Computed values

## rhombohedral CuNiSSe in R3m
DFT-r2SCAN results
calculated bandgap energy: 0.00 eV

## SrAgSb2 in P4/nmm
r2SCAN+rVV10 results
perceptual lightness L*: 73
CIELAB a*: 13
CIELAB b* (+ yellow, − blue): 32
C* (CIELAB color): 35

## rhombohedral Co₇Hf₃Mn₂ in R3̄m
DFT-r2SCAN results
DOS at EF: 0.80 per eV per atom

## tetragonal BaFLaSe₂ in P4/nmm
r2SCAN+rVV10 results
compression modulus: 51 GPa

## monoclinic Rb₂S₆Y₂Zr in C2/m
r2SCAN+rVV10 results
average volume per atom: 28.0 A^3/atom

## triclinic C₁₁H₁₂N₄O₃S in P1̄
r2SCAN+rVV10 results
mean atoms-in-molecules (AIM) basin volume for C: 8.8 Å³
mean atoms-in-molecules (AIM) basin volume for H: 4.7 Å³
mean atoms-in-molecules (AIM) basin volume for O: 18.1 Å³
mean atoms-in-molecules (AIM) basin volume for N: 13.5 Å³
mean atoms-in-molecules (AIM) basin volume for S: 25.8 Å³

## Y4ZrIn5 in P4/mmm
DFT-r2SCAN results
elastic stiffness constant C11: 80.1 GPa
elastic stiffness constant C12: 62.6 GPa
elastic stiffness constant C13: 56.7 GPa
elastic stiffness constant C33: 101 GPa
elastic stiffness constant C44: 56.5 GPa
elastic stiffness constant C66: 39.6 GPa

## CaFe2(SeO3)4 in P1
r2SCAN+U results
modulus of rigidity: 30.6 GPa
Young's modulus E: 78.2 GPa
transverse contraction ratio: 0.28
D_calc: 4.21 g/cm^3
inverse volume compressibility: 56.3 GPa
elastic anisotropy (universal index): 0.61